DFT results

An O atom (bonded to 1 In, 1 Ga and 1 Zn at 1.84 to 2.02 Å) in amorphous InGaZnO4 (defect-free, quenched sample 2) was studied in HSE06 on r2SCAN geometries (remark: such values missed their lab check; a learned potential made the glass), where its nuclear quadrupole coupling constant C_Q of ¹⁷O equals 5.60 MHz.